r2SCAN+rVV10 run on a free-standing (0001) film of 6 cation layers cut from wurtzite (P63mc) ZnO, 2×2 cell, with 3 × (F⁻ added on the positive face and H⁺ added on the negative face) per 36 Å² cell (remark: not checked against measurements; unsure, as the film's gap is nearly or fully closed in r2SCAN+rVV10; rough) finished: triplet–singlet energy difference (positive when the singlet is lower) = 0.8 eV